When Ti2CuAl3 [R-3m] (+2.25% biaxial strain in the (11-20) plane, other dimensions held) is calculated with HSE06 hybrid DFT, the average DOS within approximately ±0.2 eV of the Fermi level is 0.241 states/eV per atom, the spin polarization ratio near the Fermi energy is -60.59 %, the largest local magnetic moment (spin contribution) is 0.887 Bohr magnetons, the energy relative to the unstrained structure is 14.20 meV/atom and the mean biaxial stress (tension positive) is 6.296 GPa.